DFT results

Calculations on HCOOH* → CHOH* + O* on EtCp-precovered Ru(0001) (1.3 EtCp/nm²) (simulation cell of 1.59 nm² in the surface plane) with RPBE//rev-vdW-DF2 (remark: the clean surface's cell may differ in width) yield a ΔΔE_TS (covered − clean, each vs. gas phase) of 0.18 eV.
Calculations on HCOOH(ads) → COOH(ads) + H(ads) on Mo(110) at a Cl precoverage of 8.9 nm⁻² (simulation cell of 1.12 nm² in the surface plane) with optB88-vdW//rev-vdW-DF2 (remark: the same calculation in rev-vdW-DF2 missed its lab check on clean surfaces' barriers; the layer rearranges into a higher form than its reference, and a lower one may exist; it binds differently on the clean surface) yield a ΔΔE_TS (covered − clean, each vs. gas phase) of 2.27 eV.